With GGA-PBEsol, we obtain for GeO₄Ti in I4̄, No. 82 (+0.75% isotropic strain within the (001) plane) (remark: doubtful) a harmonic mean of the directional hole effective masses of 3.115 m_0.
With HSE06, we obtain for Ca₂O₆TaZr in R3, No. 146 a N(E) within ~0.2 eV of E_F of 0.251 states/eV per atom.
With PBEsol+DMFT, we obtain for Cu₂Ni₅Ru in P6̄m2, No. 187 (pressure: 2.5 GPa) a long-time d-shell moment in the paramagnet (maximum over sites) of 0.352 μ_B, a max. instantaneous d moment of 1.543 μ_B and a quasiparticle mass enhancement of 2.240.
Calculations on C₃CrTaZr in Imm2, No. 44 with mBEEF yield a theoretical band gap E_g of 0.00 eV.
Calculations on tristrontium aluminate (Sr₃Al₂O₆) in I4/mmm, No. 139 (-2.4% isotropic strain within the (100) plane) with MS0 yield a theoretical minimum direct band gap of 3.037 eV. Experimentally, unstrained Sr3Al2O6 (Pa-3) has a band gap of 6.3 eV.
Calculations on Sb2Au2Sn in P3m1 with r²SCAN yield a density ρ of 10.06 g/cm³, an average nearest-neighbor distance of 2.851 angstrom, a length of lattice vector a of 4.109 angstrom, a unit-cell edge length c of 8.535 angstrom and a mean first-shell distance at the Sb site of 3.081 angstrom.
Calculations on CIN in P4/nmm, No. 129 with r²SCAN+rVV10 yield a formation enthalpy of 0.44 eV atom⁻¹. Experiment gives CIN (R3m) a formation enthalpy of 166.1 kJ/mol (298.15 K).
With BLYP+D3(BJ), we obtain for F₆NO₂P in C2/m, No. 12 (+2% isotropic strain within the (001) plane) (remark: doubtful) a harmonic mean of the directional hole effective masses of 7.468 m_0.